{"compound": "silicon-I", "system": "germanium-vacancy complex, charge -1, spin 3/2, about C3v symmetry, nucleus: Si with 3 Si at 2.35 to 2.37 Å and 1 Ge at 2.44 Å, 4.37 Å from the atom with the most spin, mean of 3 alike", "method": "r2SCAN on HSE06 geometries", "remark": "the ground state is unsure", "net spin on the atom (in its Voronoi cell) [electrons]": 0.067}
{"compound": "4H-silicon carbide", "system": "substitutional iron on the silicon site, 4H polytype, charge -1, spin 5/2, on the hexagonal site of Si, about C3v symmetry, nucleus: Fe with 4 C at 2.00 to 2.01 Å, part of the defect and with the most spin", "method": "DFT-HSE06", "net spin on the atom (in its Voronoi cell) [electrons]": 3.961, "net s spin on the atom (in its PAW sphere) [electrons]": 0.023, "net p spin on the atom (in its PAW sphere) [electrons]": 0.137, "net d spin on the atom (in its PAW sphere) [electrons]": 3.657}
{"compound": "monoclinic hafnium oxide", "space_group": "P2_1/c, No. 14", "system": "interstitial iron atom, charge +3, spin 3/2, about Ci symmetry, nucleus: Hf with 7 O at 2.02 to 2.24 Å and 1 Fe at 2.59 Å, 2.59 Å from the atom with the most spin, mean of 2 alike", "method": "DFT-HSE06", "net spin on the atom (in its Voronoi cell) [electrons]": -0.006, "net d spin on the atom (in its PAW sphere) [electrons]": -0.005}